First-principles data

Formula  Symmetry  Method  Result
Pd3PtCd2  No. 123  PET-OMat-S (machine-learned potential)  shear modulus (Hill average) 44.45 GPa; Young's modulus (Hill average) 120.1 GPa; elastic constant C11 177.7 GPa; elastic constant C12 93.42 GPa; elastic constant C13 124.8 GPa; elastic constant C33 170.0 GPa
Hf2Ta3VC6  No. 12  PET-OMat-S (machine-learned potential)  shear modulus (Hill average) 179.7 GPa; Young's modulus (Hill average) 440.4 GPa; Poisson's ratio (Hill average) 0.225; longitudinal speed of sound in a polycrystal 6.366 km/s; transverse speed of sound in a polycrystal 3.791 km/s; elastic Debye temperature 556.5 K